With r2SCAN meta-GGA, we obtain for AgTaTeO<sub>6</sub> (P-31c, trigonal) an n-type DOS effective mass of 1.1 m_0, a 300 K effective density of conduction-band states N<sub>C</sub> of 2.8e+19 cm⁻³, a CB1–CB2 separation of 0.00 eV, an effective hole mass of 2.1 m_0, a valence-band density-of-states effective mass of 4.5 m_0 and a 300 K effective density of valence-band states N<sub>V</sub> of 2.4e+20 cm⁻³.
With r²SCAN+U+rVV10, we obtain for Ba<sub>2</sub>FeO<sub>3</sub>Br (P4/nmm, tetragonal) an n-type DOS effective mass of 18 m_0, a 300 K effective density of conduction-band states N<sub>C</sub> of 1.9e+21 cm⁻³, an energy separation to the next conduction band of the same spin of 0.00 eV, an effective hole mass of 1.3 m_0, a valence-band density-of-states effective mass of 3.9 m_0 and a 300 K effective density of valence-band states N<sub>V</sub> of 2e+20 cm⁻³.